First-principles data

zinc-blende indium phosphide, substitutional As on the In site, q = +2 by GGA-PBEsol -> shortest As–P distance around As (×4) 2.39 Å, k$_{stretch}$(As–P) for the 4 nearest P atoms 4.6 eV/Å²
copper (Fm$\bar{3}$m), uniaxial tension along [111] superimposed on a constant hydrostatic tensile stress of 2 GPa, other stress components relaxed, stress and strain relative to the hydrostatic state by r2SCAN meta-GGA -> minimum eigenvalue of the acoustic tensor at 10% tensile strain 4.1 GPa
zinc interstitial in amorphous Ta$_{2}$O$_{5}$, in the +2 charge state, mean over the most stable site of each cell by r2SCAN meta-GGA (remark: this method missed its lab check; a learned potential made the glass) -> d$_{min}$(Zn–X), X = any neighbouring atom 1.94 Å
the aqueous cleavage of the Si-O bond of Si(CH3)3-OSiH3 (a cluster model of a low-k organosilicate) by OH⁻ with N(CH3)4⁺, 3 further explicit waters, etchant at 1 mol/L, its parts already together, associative path by ωB97M-V/C-PCM//B3LYP-D4 (remark: this method missed its lab check) -> ΔG$_{RC}$ relative to isolated reactants (T = 25 °C) 33.1 kJ mol⁻¹, activation free energy from the separated reactants to the first transition state (Si–O bond formation) at 25 °C 61.5 kJ mol⁻¹, ΔG of the adduct intermediate with respect to the separate reactants at 25 °C 50.6 kJ mol⁻¹, free energy of the second transition state (Si–O bond breaking) relative to the isolated reactants at 25 °C 56.3 kJ mol⁻¹, ΔG of the product complex vs. separated reactants (25 °C) -6.9 kJ mol⁻¹
cleavage of chlorine from surface-bound Nb(CH$_{3}$)$_{2}$Cl$_{2}$, with Nb(CH$_{3}$)$_{2}$Cl and Cl both staying adsorbed, on NbSi$_{2}$(10$\bar{1}$2) terminated by silicon by harmonic transition-state theory on rev-vdW-DF2 (remark: this method missed its lab check on barriers; the surface itself rearranges; the barrier may be far too high, as the path may not begin at the reactant's lowest pose) -> lg(k$_{fwd}$/s⁻¹) at 200 °C 5.1, lg(k$_{fwd}$/s⁻¹) at 300 °C 6.4, lg(k$_{fwd}$/s⁻¹) at 400 °C 7.4, log10(k$_{rev}$/s⁻¹) at 300 °C, per site at unit coverages 2.3
intermediate of the gas-phase ligand exchange Ir(acac)(cod) + Si2H6 → IrH(cod) + CH3C(O)CHC(CH3)OSiH2SiH3, singlet, whose only reacting bonds are the old Ir-O and the new Ir-H; acac: acetylacetonate, cod: 1,5-cyclooctadiene by r2SCAN-D4//ωB97X-D3(BJ) (remark: not checked against measurements) -> enthalpy at 298 K with respect to the infinitely separated reactants -57.3 kJ mol⁻¹
bare Mo(110) surface, C atom (bonded to 3 H and S) of intact adsorbed MeSO3H, at a coverage of 0.89/nm² by r2SCAN ΔSCF on r2SCAN+rVV10 geometries (remark: not checked against measurements; at best metastable, as a reacted form is lower; the hole is probably overscreened in this small cell; a charge-transfer final state, so the main line may lie higher) -> core-level C 1s binding-energy shift (relative to C bonded to 3 H and S in gaseous MeSO3H, after adding the adsorbate-free surface's work function) -0.21 eV, final-state (screening) part of the C 1s shift (relative to C bonded to 3 H and S in gaseous MeSO3H, after adding the adsorbate-free surface's work function) -1.87 eV
a-InGaZnO$_{4}$ containing one V_O, 168-atom supercell, sample 1 by HISS + transition-state theory with r2SCAN prefactors (remark: a learned potential made the glass; not checked against measurements; the highest saddle's energy is only estimated) -> log10 of the defect diffusion coefficient in cm²/s for charge state +2 at 100 °C -24.1, log10 of the defect diffusion coefficient in cm²/s for charge state +2 at 200 °C -19.3, log10 of the defect diffusion coefficient in cm²/s for charge state +2 at 300 °C -16.1, log10 of the defect diffusion coefficient in cm²/s for charge state +2 at 400 °C -13.9
gaseous SnF4(NCMe), name: (acetonitrile)tetrafluorotin by binary-encounter-Bethe (BEB) theory on Hartree-Fock orbitals with an ωB97M-V threshold (remark: not checked against measurements; its ionization threshold is unsure) -> peak electron-impact TICS 11.8 Å², E(σ$_{max}$) for electron-impact ionization 103 eV
alpha-quartz silica, substitutional Nb on the Si site, charge -1, spin 1, about C2 symmetry, nucleus: Si with 4 O at 1.58 to 1.63 Å, 3.2 Å from the atom with the most spin, mean of 2 alike by PBEsol on HSE06 geometries -> net spin within the atom's Voronoi cell 0.010 electrons
Al (Fm-3m), Zn migration by the vacancy mechanism, path: the lowest for long-range travel, on Al's site, paired with a vacancy of Al by GGA-PBEsol (remark: a rival form or path lies close; this method missed its lab check) -> lowest principal value of the migration dipole tensor, P$_{saddle}$ − ⟨P$_{ground}$⟩ with the ground state averaged over its orientations (positive when it dilates the lattice) -0.4 eV, intermediate principal value of the saddle-point elastic dipole tensor relative to the orientation-averaged ground state (positive = expansive) 0.5 eV, largest principal value of the saddle-point elastic dipole tensor relative to the orientationally averaged ground-state dipole tensor (positive for lattice expansion) 4.2 eV
dissociation of adsorbed CH$_{2}$CHCH into CHCHCH* and H* on Si-terminated t-MoSi$_{2}$(112) (tetragonal) by harmonic transition-state theory on optB88-vdW//rev-vdW-DF2 (remark: the same calculation in rev-vdW-DF2 missed its lab check on barriers) -> lg(k$_{fwd}$/s⁻¹) at 200 °C 0.1, lg(k$_{fwd}$/s⁻¹) at 300 °C 2.4, lg(k$_{fwd}$/s⁻¹) at 400 °C 4.0, log10(k$_{rev}$/s⁻¹) at 300 °C, per site at unit coverages 3.5
amorphous In-Ga-Zn oxide (In:Ga:Zn = 2:1:1), O atom (bonded to 2 In, 1 Ga and 1 Zn at 1.93 to 2.24 Å), defect-free, quenched sample 3 by r2SCAN meta-GGA (remark: such values missed their lab check; a learned potential made the glass) -> oxygen-17 quadrupolar coupling C_Q -1.22 MHz, quadrupolar asymmetry parameter η$_{Q}$ 0.40
the gas-phase ion-pair formation e⁻ + AsOF → AsO⁺ + F⁻ + e⁻ by CCSD(T)//ωB97X-D3(BJ) (remark: not checked against measurements) -> minimum energy thermochemically required for the reaction at 0 K 9.76 eV
amorphous In-Ga-Zn oxide (In:Ga:Zn = 2:1:2), O atom (bonded to 1 In and 2 Ga; 3.67 Å from the defect) at interstitial H (charge +1; as a hydroxyl; nearest metals In at 2.5 Å, Ga at 2.7 Å, In at 2.7 Å, In at 2.9 Å and Ga at 2.9 Å) by LAK on r2SCAN geometries (remark: such values missed their lab check; a learned potential made the glass) -> oxygen-17 quadrupolar coupling C_Q 4.08 MHz
gaseous TaF5(NMe3), name: pentafluoro(trimethylamine)tantalum by ωB97M-V//ωB97X-D3(BJ) (remark: not checked against measurements) -> VIE 11.38 eV, adiabatic ionisation potential (AIP) for forming the cation as weakly bound fragments 8.90 eV, adiabatic electron affinity 0.52 eV, anion VDE 1.26 eV
monoclinic zirconia, substitutional N on the O site neighboring substitutional Si on the Zr site, charge state +3, 3-fold coordinated O site, C1 symmetry by r2SCAN meta-GGA -> average N–O bond length over 2 bonds to the defect N 1.430 Å, average Si–O bond length over 3 bonds to the defect Si 1.743 Å, net μ$_{spin}$ 0 μB
gas-phase oxidative addition MoCp(CO)(NO) + SiH2Cl2 → Mo(SiH2Cl)CpCl(CO)(NO) by transition-state theory with Eckart tunneling on PBE0-D3(BJ)//ωB97X-D3(BJ) (ωB97X-V for some structures) (remark: the same calculation in ωB97M-V missed its lab check on rates; overstated, as the saddle lies below the reactants; may be far slower at low pressure) -> log10 of the bimolecular rate constant in cm³/(molecule·s) at 100 °C (high-pressure limit) -9.6, log10 of the bimolecular rate constant in cm³/(molecule·s) at 200 °C (high-pressure limit) -9.6, log10 of the bimolecular rate constant in cm³/(molecule·s) at 300 °C (high-pressure limit) -10.1, log10 of the bimolecular rate constant in cm³/(molecule·s) at 400 °C (high-pressure limit) -10.8
gas-phase reaction BMe2(OtBu) → BMe2(OH) + Me2C=CH2 by transition-state theory on CCSD(T)//PBE0-D3(BJ) (remark: not checked against measurements) -> log10(k∞/s⁻¹) at 200 °C -12.1, log10(k∞/s⁻¹) at 300 °C -7.5, log10(k∞/s⁻¹) at 400 °C -4.3
substitutional nitrogen impurity (N_O) in amorphous In-Ga-Zn-O of composition In:Ga:Zn = 1:2:1, charge +1, as N bonded to an O, with O bonded to Zn at 1.91 Å, and N bonded to Ga at 1.95 Å, Ga at 1.97 Å, Ga at 1.98 Å by r2SCAN meta-GGA (remark: a learned potential made the glass) -> O–N bond distance 1.477 Å, highest local vibrational mode frequency of the defect (harmonic, frozen host) 854 cm⁻¹, q$_{Bader}$ of that O -0.81 e, q$_{Bader}$ of that N -0.95 e
the reaction CH3CHCH2N(CH3)CH3* → CH3CHCHN(CH3)CH3* + H* on Al-terminated θ-CuAl2(001) by harmonic transition-state theory on RPBE//rev-vdW-DF2 -> lg(k$_{fwd}$/s⁻¹) at 200 °C 3.5, lg(k$_{fwd}$/s⁻¹) at 300 °C 5.4, lg(k$_{fwd}$/s⁻¹) at 400 °C 6.8, log10(k$_{rev}$/s⁻¹) at 300 °C, per site at unit coverages 9.4
cyclo[CH(SiCl)CHCHCHCH] adsorbed on Si-terminated TiSi(210) (axes b < c < a) by rev-vdW-DF2 -> adsorbate net charge from Bader charge analysis -0.53 e, adsorbate-induced work function change, one adsorbate per 0.97 nm² -0.36 eV, maximum harmonic vibrational wavenumber of the adsorbate 3135 cm⁻¹
gas-phase reaction Ti(OEt)4 + NH3 → Ti(NH2)(OEt)3 + EtOH by ωB97M(2)//PBE0-D3(BJ) (remark: not checked against measurements) -> ΔH(298 K) of reaction 71.3 kJ mol⁻¹
Hf(NMe2)4 adsorbed on bare NiAl(110), molecularly adsorbed at 1.08 per nm² by r2SCAN+rVV10 -> shortest adsorbate–surface Hf–Ni distance 2.68 Å, shortest adsorbate–surface N–Al distance 1.99 Å, largest Hf-N bond length change upon adsorption 0.301 Å, largest C-N bond length change upon adsorption 0.032 Å
C–La pair (neutral atoms, isolated), lowest-energy electronic solution found, vs. two non-interacting atoms by scalar-relativistic LDA (remark: not checked against measurements) -> pair interaction energy at an interatomic distance of 0.15 Å 10976.7 eV, pair interaction energy at an interatomic distance of 0.2 Å 6286.5 eV, pair interaction energy at an interatomic distance of 0.25 Å 3870.5 eV, pair interaction energy at an interatomic distance of 0.3 Å 2544.6 eV, pair interaction energy at an interatomic distance of 0.35 Å 1766.4 eV, pair interaction energy at an interatomic distance of 0.4 Å 1268.2 eV
gas-phase reaction WOF2 → WF2 + O by a collision-limit estimate on CCSD(T)//PBE0-D3(BJ) with Lindemann falloff (remark: not checked against measurements; spin-orbit coupling is treated only roughly; a ground state's spin is unsure) -> log10 of an upper bound on the rate constant in s⁻¹ at 300 °C, in 100 Pa of N$_{2}$ -52.5
bare RuAl(110) surface, surface Al atom (bonded to 6 Ru and 4 Al, and to Ru of the adsorbate; level with the adsorbate-free surface's top heavy atom; one of 2 alike) beside reacted RuCp2 (split into C10H9Ru (on Al and Ru) and H (on Ru)), at a coverage of 1.00/nm² by RPBE ΔSCF on r2SCAN+rVV10 geometries (remark: its lab check passed, but had no case like this; its calibration, in a metal, may not carry over; other products may be lower) -> Al 2p3/2 binding energy (referenced to the Fermi level, calibrated to one measured line) 72.09 eV
Co monomer on a monolayer of Ag strained pseudomorphically to Pt(111) by RPBE (remark: not checked against measurements; the added element's arrangement is assumed) -> activation energy for adatom hopping along the easiest direction 0.037 eV
polar orthorhombic (Pca21) ZrO2 with Si on 6.25% of the cation sites, (001) film at -3% biaxial strain, one quasi-random Zr30Si2O64 cell, single domain, axis 1 the long one and 3 along the polarization as counted from fluorite by GGA-PBEsol (remark: not checked against measurements) -> elastic modulus C44 81 GPa, elastic modulus C55 91 GPa, elastic modulus C66 130 GPa
H_i point defect near the interface of a-HfO$_{2}$ on a-SiO$_{2}$, z = 4.0 Å into a-SiO$_{2}$ (z = 0 at interface 2), nearest bonded atoms 1 O at q = +1 and 1 Si at q = -1 by r2SCAN meta-GGA (remark: one site in one model; shallow levels aren't counted; includes a wider rearrangement of the stack; its depth differs with its charge) -> stable defect charge at E$_{F}$ − E$_{V}$ = 0, with E$_{V}$ that of a-HfO$_{2}$ 1 e, stable charge state at the CBM of amorphous HfO$_{2}$ -1 e
rhenium (P6$_{3}$/mmc), H hopping between interstitial positions, parallel to [001] (direction of maximum diffusivity), quantum tunneling not included by RPBE + harmonic transition-state theory on rescaled r2SCAN geometries and vibrations (remark: the same calculation in r2SCAN missed its lab check on activation energies) -> common logarithm of the diffusion constant in m² s⁻¹ at 100 °C -13.5, common logarithm of the diffusion constant in m² s⁻¹ at 400 °C -10.2, common logarithm of the diffusion constant in m² s⁻¹ at 800 °C -8.8, Arrhenius activation energy E$_{a}$ of diffusion at 400 °C 0.53 eV, log10 of the diffusion pre-exponential factor D$_{0}$ (m²/s) at 400 °C -6.3
Lu2Ni2In (P4/mbm), r2SCAN structure by HSE06 + Boltzmann transport with a constant mean free path (remark: not checked against measurements) -> orbital contribution to the transverse MR ratio (3-axis avg., B·λ = 100 T·nm) 3.1 %, orbital contribution to the transverse MR ratio (3-axis avg., B·λ = 1000 T·nm) 75 %, orbital contribution to the longitudinal magnetoresistance at Bλ = 100 T nm, averaged over x, y and z 0.87 %, orbital contribution to the longitudinal magnetoresistance at Bλ = 1000 T nm, averaged over x, y and z 11 %